Calculations on orthorhombic GeO$_{4}$Ti (Cmmm) with rSCAN yield a theoretical direct band gap of 1.701 eV.
Calculations on tetragonal CuKN$_{2}$Ti (P$\bar{4}$m2) (under biaxial strain of +1% in the (001) plane) with PBE0 yield a theoretical direct band gap of 2.997 eV.
Calculations on a 2D slab of SbScSeTe$_{2}$ with HSEsol yield a theoretical direct band gap of 1.329 eV.
Calculations on orthorhombic O$_{6}$PbSrZr$_{2}$ (Pmm2) (under biaxial strain of -1.6% in the (010) plane) with GW (G₀W₀@PBEsol) yield a theoretical direct band gap of 4.461 eV.
Calculations on trigonal Cd$_{4}$S$_{3}$Se$_{3}$Zn$_{2}$ (P3m1) with PBEsol0 yield a theoretical direct band gap of 2.314 eV.
With HSE06, we obtain for a sheet of HfSSe a theoretical direct band gap of 2.471 eV.
With LDA, we obtain for orthorhombic In$_{5}$N$_{8}$Y$_{3}$ (Cmm2) (under biaxial strain of +1.2% in the (001) plane) a theoretical direct band gap of 1.048 eV.
Calculations on tetragonal ClCsIK (P4/mmm) (0.5 GPa) with WC yield a theoretical direct band gap of 4.251 eV.
Calculations on orthorhombic Cd$_{3}$SeTe$_{2}$ (Imm2) with HSE06@PBE yield a theoretical direct band gap of 1.209 eV.
Calculations on LaYO3 (P-3m1) (+1.6% biaxial strain in the (0001) plane) with r2SCAN+D3(BJ) yield a theoretical direct band gap of 4.314 eV.
Calculations on BaTiO3 (Amm2) (+3% uniaxial strain along [100]) with HSE06 yield a theoretical direct band gap of 3.957 eV. As measured, unstrained BaTiO3 (tetragonal, P4mm) has a smallest direct gap of 3.13 eV (single crystal, 298 K, from k^2 extrapolation, optical absorption edge).
With PBEsol, we obtain for orthorhombic Ge$_{3}$O$_{8}$Ti (Immm) (cell parameters taken from SiGe$_{3}$O$_{8}$) a theoretical direct band gap of 1.927 eV.
Calculations on cubic aluminium trifluoride (Pm$\bar{3}$m) (under biaxial strain of +0.75% in the (111) plane) with GW (G₀W₀@PBEsol) yield a theoretical direct band gap of 13.25 eV. When unstrained AlF3 (R-3c) is measured, the band gap is 11.0 eV (approximate value).
With HSE06@PBE, we obtain for KNbO3 (Pm-3m) (+2.25% biaxial strain in the (001) plane) (remark: doubtful: a single step from semilocal orbitals may not be sound here) a theoretical direct band gap of 3.942 eV.
Calculations on orthorhombic Al$_{2}$AsGaSb$_{2}$ (Imm2) (6 GPa) with LDA yield a theoretical direct band gap of 0.896 eV.
With PBE, we obtain for monoclinic potassium hexabromostannate(IV) (P2$_{1}$/c) a theoretical direct band gap of 1.819 eV.